InGaZnO₄ in R3m, neutral missing In atom (v_In), 28 atoms per supercell, pure elements as reference by PBE (remark: doubtful: it includes the strain energy of another functional's geometry) => ΔE_f 8.33 eV
Ge3N4 in P31c, neutral O interstitial, 28-atom cell, N-rich by PBE (remark: doubtful: it includes the strain energy of another functional's geometry) => ΔE_f 1.21 eV
TaMoSe4 in P-6m2, neutral Se vacancy (next to 3 Mo), 24-atom cell, from the pure elements by PBE (remark: doubtful: it includes the strain energy of another functional's geometry) => ΔE_f 3.06 eV
Ge2Si5C in I-4, neutral Li interstitial, 32-atom cell, from the pure elements by PBE => ΔE_f 0.45 eV
PdNiSi4 in R-3m, neutral Pd interstitial, 24-atom cell, from the pure elements by PBEsol => ΔE_f 1.02 eV
β-BaFe2S4 in I4/m, neutral Ba vacancy, 28-atom cell, from the pure elements by PBE => ΔE_f 5.48 eV
YSc₂InN₄ in P4mm, neutral missing N atom (v_N) (next to 1 In, 1 Sc and 4 Y), 32 atoms per supercell, pure elements as reference by MACE-MPA-0+D3(BJ) (machine-learned potential) => ΔE_f 2.81 eV
Ga₄Al₃As₇ in Cm, neutral missing Ga atom (v_Ga) (site 3 of 4), 42 atoms per supercell, pure elements as reference by PBEsol => ΔE_f 3.32 eV
Hf4Se3Te5 in P3m1, neutral Te-on-Se antisite (site 3 of 3), 36-atom cell, from the pure elements by PBE+D3(BJ) => ΔE_f 0.81 eV
Sn2Si3Ge5 in Cm, neutral Si-on-Sn antisite (next to 4 Ge), 30-atom cell, from the pure elements by PBE => ΔE_f -0.24 eV
Ti₂TaNbB₈ in Pmmm, neutral interstitial H (Hᵢ), 24 atoms per supercell, pure elements as reference by PBEsol => ΔE_f 1.66 eV
YMgBiSb in P4/nmm, neutral missing Y atom (v_Y), 32 atoms per supercell, pure elements as reference by revPBE (remark: doubtful: it includes the strain energy of another functional's geometry) => ΔE_f 1.10 eV
Ti2WSi6 in C222, neutral W vacancy, 36-atom cell, from the pure elements by PBEsol => ΔE_f 3.60 eV
CoNi3Si8 in Pm-3m, neutral Si vacancy, 24-atom cell, from the pure elements by LDA (remark: doubtful: it includes the strain energy of another functional's geometry) => ΔE_f 1.92 eV
TiMoSe2Te2 in P-6m2, neutral Te vacancy, 24-atom cell, from the pure elements by rev-vdW-DF2 => ΔE_f 1.40 eV
TiVC₂ in R3̄m, neutral C self-interstitial (Cᵢ), 28 atoms per supercell, pure elements as reference by PBE => ΔE_f 3.03 eV